[LAK on r2SCAN geometries] amorphous oxide of In and Ga in the atomic ratio 1:2, Ga atom (bonded to 4 O; 2.47 Å from the defect) at interstitial H (charge -1; as a hydroxyl; nearest metals Ga at 2.4 Å, Ga at 2.4 Å, Ga at 2.5 Å, Ga at 2.7 Å and In at 2.9 Å) (remark: such values missed their lab check; a learned potential made the glass; metals trap two of the electrons, and in HSE06 such forms are almost never as stable as charge +1; includes a lasting rearrangement of the glass): quadrupole coupling C_Q of ⁷¹Ga = -11.3 MHz
[DFT (r2SCAN)] Ga2O3 with an amorphous structure, Ga atom (neighbours O at 1.83, 1.84, 1.88 and 1.91 Å; nearest metal Ga at 3.06 Å; 2.39 Å from the defect) at interstitial H (charge +1; as a hydroxyl; nearest metals Ga at 2.3 Å, Ga at 2.4 Å, Ga at 2.7 Å, Ga at 2.7 Å and Ga at 3.0 Å) (remark: such values missed their lab check; a learned potential made the glass): quadrupole coupling C_Q of ⁷¹Ga = 20.4 MHz, field-gradient asymmetry η = 0.19
[LAK on r2SCAN geometries] amorphous oxide of In and Ga in the atomic ratio 2:1, Ga atom (neighbours O at 1.90, 1.93, 1.94 and 2.06 Å; H at 1.57 Å; nearest metal Ga at 3.04 Å; 1.57 Å from the defect) at an O vacancy holding one H (charge -1; as H on metal; the missing O was bonded to 1 In and 2 Ga; nearest metals In at 1.5 Å, Ga at 2.1 Å, Ga at 2.1 Å, In at 3.2 Å and Ga at 3.4 Å) (remark: such values missed their lab check; a learned potential made the glass; the structure isn't a minimum in HSE06; it may ionize in a larger cell; metals trap two of the electrons, and in HSE06 such forms are almost never as stable as charge +1): quadrupole coupling C_Q of ⁷¹Ga = -14.9 MHz, field-gradient asymmetry η = 0.36
[HSE06 on r2SCAN geometries] amorphous In-Ga-Zn oxide (In:Ga:Zn = 2:3:1), Ga atom (bonded to 5 O at 1.85 to 1.98 Å), defect-free, quenched sample 5 (remark: such values missed their lab check; a learned potential made the glass; the sign means little, as η is near 1): quadrupole coupling C_Q of ⁷¹Ga = 13.1 MHz